Calculated properties

When a (010)-oriented surface of monoclinic NiCo3Si2 (P21/m) (3.7 Å film) is calculated with DFT (LDA), the work function is 5.18 eV.

When the Sn_As defect in orthorhombic NbTaAsP (Imm2) (11.1% Sn) is calculated with DFT (r2SCAN), the DOS within ~0.4 eV of EF is 0.234 states/eV per atom.